First-principles data

Task: estimate the HSE06 hybrid DFT result for the (100) surface of AuAg4Al (Cmmm) (7.8 Å film).
Answer: DOS within ~0.2 eV of E_F 0.302 states/eV per atom

Q: What does HSE03 give for Al8N4AsP3 (Cm)?
A: The calculated bandgap is 0.6 eV.

Q: What does HSE06 hybrid DFT give for a neutral Zn monovacancy (site 1 of 5) in CdZn5S5Te (P3m1) (36 atoms per supercell)?
A: The calculated maximum gap around the Fermi energy is 2.036 eV and the calculated highest occupied to lowest unoccupied eigenvalue gap is 0.000 eV.

Q: What does r2SCAN meta-GGA give for a (11-20)-oriented surface of Co4NiCu (P3m1) (6.1 Å thick film)?
A: The magnetization M is 1.4 μB/atom.

Task: estimate the HSE06 hybrid DFT result for S at the Se position (site 4 of 7) in Pb6Sn2Se7Te (Pm) (substitution level 1/14) (remark: doubtful: it includes the strain energy of another functional's geometry).
Answer: substitutional energy 0.2 eV

Q: What does HSE06 hybrid DFT give for Sc2TaNbO8 (P2)?
A: The calculated bandgap is 5.0 eV.

Q: What does r2SCAN+rVV10 give for Mo at the Au position in Nb3Au (Pm-3n) (substitution level 1/8)?
A: The substitutional energy is -0.1 eV.

Task: estimate the r2SCAN meta-GGA result for In2TaNbO8 (C2).
Answer: mean bond length at the Ta site for 5-fold coordination 1.988 Å and mean bond length at the Nb site for 5-fold coordination 1.955 Å

Q: What does DFT (PBEsol) give for a (100)-oriented surface of CaAuBi2 (I4/mmm) (4.7 Å thick film)?
A: The ⟨d_NN⟩ is 2.963 Å, the film thickness measured between the outermost atomic centers is 3.036 Å and the shortest interatomic contact is 2.825 Å.

Q: What does r2SCAN meta-GGA give for Sb at the P position in Ga2AlN2P (P6_3mc) (substitution level 1/6)?
A: The DOS within ~0.4 eV of E_F is 0.065 states/eV per atom.

Q: What does DFT (PBEsol) give for neutral Te on the Ge site in La4GePTe2 (P2/m) (32-atom supercell, elemental reference states)?
A: The energy of formation is -1.4 eV.

Q: What does rVV10 give for Hf2Ta2Se2TeS5 (Cm)?
A: The DOS within ~0.4 eV of E_F is 0.412 states/eV per atom and the energy relative to the composition-weighted average of HfTaSeTe3 and HfTaSeS3 in their Pm forms is 14.47 meV/atom.

Q: What does r2SCAN meta-GGA give for Ge substituting for P (site 5 of 5) in Ba2P7Br (P21/m) (1 in 28)?
A: The cell spin magnetic moment is 1 μB and the maximum spin magnetic moment on a single atom is 0.224 μB.

Task: estimate the PET-OMat-S (machine-learned potential) result for a neutral Mn vacancy (9-fold site) in Mn12Ge5 (R32) (34-atom cell, Mn-rich).
Answer: energy of formation 0.5 eV

Task: estimate the DFT (PBEsol) result for As substituting for Se in Al2Se2Te (I41md) (1 in 16) (remark: doubtful: the moment doesn't fit the electron count, so bands are partly filled on this k-mesh).
Answer: cell spin magnetic moment 0.506 μB and maximum spin magnetic moment on a single atom 0.113 μB

Task: estimate the DFT (PBEsol) result for the (100) surface of Pb4CdS5 (Immm) (8.2 Å film) (remark: doubtful: the cells may differ in a second way, such as a distortion that only some of them made, so their differences needn't come from the stated change).
Answer: EA 3.5 eV

Q: What does HSE06 hybrid DFT give for a (010)-oriented surface of VCr5 (Cmmm) (6.0 Å thick film)?
A: The workfunction is 4.9 eV.

Task: estimate the r2SCAN meta-GGA result for Sn substituting for Bi (site 2 of 2) in ScBi2InO6 (R3) (1 in 8).
Answer: length of lattice vector a 5.780 Å, cell length c 14.49 Å, ⟨d_NN⟩ (dopant site, 6-fold coordination) 2.305 Å and atomic volume change ΔΩ/Ω_0 -1.153 %

Task: estimate the DFT-LDA result for a neutral As monovacancy (site 2 of 2) in Al5As3Se3 (Pm) (33 atoms per supercell) (remark: doubtful: the moment doesn't fit the electron count, so bands are partly filled on this k-mesh).
Answer: calculated maximum gap around the Fermi energy 0.471 eV and calculated highest occupied to lowest unoccupied eigenvalue gap 0.000 eV

Q: What does rVV10 give for a sheet of PtVMoSe6 (Cm) (2 layers)?
A: The cleaving energy is 0.6 J m-2.

Task: estimate the HSE06 hybrid DFT result for In at the Ga position in Mg2Rh5GaB2 (P4/mbm) (substitution level 1/4).
Answer: substitutional energy 1.2 eV

Task: estimate the DFT (PBEsol) result for Y2Sc3 (I4/mmm).
Answer: length of lattice vector a 3.362 Å and cell length c 23.34 Å

Q: What does r2SCAN meta-GGA give for a neutral Ba interstitial in Ba2Mg3AlGe4 (P-4m2) (30-atom supercell, elemental reference states)?
A: The energy of formation is 3.7 eV.

Q: What does DFT (PBEsol) give for the (110) surface of Co4Pt3Pd2Ni (P4/mmm) (7.5 Å film)?
A: The E_surf is 2.4 J m-2.